Calculated properties

We ran LC-ωPBE on trigonal LiAg2Al3Te6 (P31m) and found that its atomic volume is 25 A^3/atom.
We ran PET-OMat-S (machine-learned potential) on tetragonal AgCuZnSnSe4 (I-4) and found that its atomic volume is 25 A^3/atom.
We ran PET-OMat-S (machine-learned potential) on rhombohedral In6AlN7 (R3m) and found that its atomic volume is 15 A^3/atom.
When CuAuSn (I4mm) is calculated with optB88-vdW, the atomic volume is 19 A^3/atom.
When Cu5Si (P-62m) is calculated with mBEEF, the atomic volume is 11 A^3/atom.
We ran HISS on orthorhombic BaPtAu4 (Cmmm) (at 1 GPa) and found that its atomic volume is 21 A^3/atom.
We ran PBEsol on orthorhombic Li2PbSe3 (Imm2) and found that its atomic volume is 26 A^3/atom.
We ran HSE06 on tetragonal Sc2InAl2N5 (I4mm) and found that its atomic volume is 10 A^3/atom.